{"formula": "W3S4Se2", "sg": "Cm", "case": "neutral W vacancy (next to 5 S and 1 Se), 27-atom cell, from the pure elements", "xc": "DFT-r2SCAN", "remark": "doubtful: it includes the strain energy of another functional's geometry", "formation energy [eV]": 6.39}
{"formula": "ordered Ba0.5Sr0.25Ca0.25TiO3", "sg": "I4/mmm, No. 139", "xc": "DFT-PBEsol", "electron effective mass [electron masses]": 0.54}